cubic diamond (carbon), +2.25% shear strain between [001] and [110] / HSE06 (remark: without LO-TO splitting) / highest Γ-point phonon frequency 1401 cm^-1 [experiment: unstrained C (diamond, Fd-3m): highest zone-centre phonon = 1332 cm⁻¹ (single crystal, T2g, Raman)]
SrCo2In2 [I4/mmm] / HSE06 / lowest zone-center optical phonon frequency (negative if imaginary) 44.98 cm^-1